Calculated properties

Formula & System & Theory & Remark & Result \\
\hline
GaMe3 adsorbed on α-quartz SiO2(0001) with 9.7 F per nm² & coverage 0.70 per nm², intact & rev-vdW-DF2//r2SCAN+rVV10 & not checked against measurements & adsorption energy (negative if bound) -0.27 eV \\
aminated monoclinic HfO$_2$(001) with 3.8 bridging NH$_2$ and 3.8 bridging OH per nm² & band of the Hf-N stretch of NH2 bonded to two Hf (one mode per cell) at the reacting site after the step N-H* + MoO2Cl2 → N-MoO2Cl* + HCl, 1.1 nm² cell & r2SCAN+rVV10 & not checked against measurements; the product may have lower forms; less sure, as it couples to atoms that were held & infrared intensity (per cell, field normal to the surface) 0.7 km/mol \\